First-principles data

r²SCAN run on CuSbS2 (R3m) finished: cell length a = 3.743 angstrom, lattice constant c = 21.65 angstrom, ρ_calc = 4.730 g/cc, mean nearest-neighbour distance = 2.365 angstrom, minimum distance from Sb to its nearest neighbors = 2.731 angstrom, distance from antimony to the furthest atom in its first coordination sphere = 2.736 angstrom; vs measured: CuSbS2 (chalcostibite, Pnma): density = 4.95 g/cm³
r²SCAN run on B2 FeCo (Pm-3m) finished: DOS within ~0.2 eV of EF = 0.363 states/eV per atom, degree of spin polarisation around EF = -23.84 %, modulus of rigidity (Hill average) = 112.6 GPa, E_Hill = 283.7 GPa, C11 = 301.2 GPa, C12 = 144.8 GPa